Calculated properties

## MoNi4 (R-3m)
BEEF-vdW results
E_f: 0.1 eV per atom

## Mn3FeNi2Ge2 (Fmmm)
r2SCAN results
E_f: -0.2 eV per atom

## Zr4GeSi (I422)
r2SCAN+rVV10 results
E_f: -0.8 eV per atom

## Mg2Zr2Hg (I4/mmm)
r2SCAN results
E_f: -0.1 eV per atom

## Sr3Ca2Bi2O2 (P-4m2)
PBEsol results
E_f: -1.8 eV per atom

## CaLa2Ir (R3m)
r2SCAN+SOC results
E_f: -0.5 eV per atom

## HfPt2Si2 (I4/mmm)
SCAN results
remark: doubtful: it includes the strain energy of another functional's geometry
E_f: -0.8 eV per atom

## Re2CoAl3 (P4/mmm)
WC results
remark: doubtful: it includes the strain energy of another functional's geometry
E_f: -0.2 eV per atom

## CoPtNi (Imm2)
OFR2 results
E_f: -0.1 eV per atom

## InBiSe2 (R3m)
PET-OMat-S (machine-learned potential) results
E_f: -0.4 eV per atom

## Ta2TiV2N5 (P3m1)
HSE06 results
E_f: -1.3 eV per atom

## Ta2NbCN2 (Cm)
HSE06 results
remark: doubtful: it includes the strain energy of another functional's geometry
E_f: -1.0 eV per atom

## LaSF (R-3m)
PBEsol+D3(BJ) results
E_f: -3.1 eV per atom

## ZnAlGaSe3Te (P1)
WC results
remark: doubtful: it includes the strain energy of another functional's geometry
E_f: -0.6 eV per atom

## ZrV3In2C2 (P3m1)
r2SCAN results
E_f: -0.5 eV per atom

## Bi4SeTe5 (R-3m)
rVV10 results
E_f: -0.3 eV per atom

## Zr2TiSe6 (C2/m)
rVV10 results
E_f: -1.2 eV per atom

## Sr2ZnSi3 (Cm)
PET-OMat-S (machine-learned potential) results
E_f: -0.3 eV per atom

## Ag4Ge2TeS5 (Cm)
MACE-MPA-0 (machine-learned potential) results
E_f: -0.2 eV per atom

## LaMn2Ga2 (I4/mmm)
HSE06 results
remark: not the ground state
E_f: -0.4 eV per atom

## Mo3Co (Cmmm)
r2SCAN+rVV10 results
E_f: 0.1 eV per atom

## KSbS2 (P-3m1)
HSE06 results
E_f: -0.7 eV per atom

## La2TeSeHF (Imm2)
PBEsol results
E_f: -2.1 eV per atom

## Ti2Pt3 (C2/m)
HSE06 results
E_f: -1.0 eV per atom

## CaYZn (I4mm)
r2SCAN+SOC results
E_f: -0.2 eV per atom

## CaYSe2 (P4/mmm)
PBEsol results
E_f: -1.9 eV per atom

## Li2ZrGeN2O2 (Pmm2)
MACE-MPA-0 (machine-learned potential) results
E_f: -1.5 eV per atom

## BaHfP2 (R-3m)
SCAN results
remark: doubtful: it includes the strain energy of another functional's geometry
E_f: -1.3 eV per atom

## CaPtH4 (Immm)
HSE06 results
remark: doubtful: it includes the strain energy of another functional's geometry
E_f: -0.6 eV per atom

## MgYScIn (F-43m)
SG4 results
E_f: -0.3 eV per atom

## KAuS (Pnma)
r2SCAN results
E_f: -0.9 eV per atom

## Li4CuNBrCl (Imm2)
SCAN+rVV10 results
E_f: -1.2 eV per atom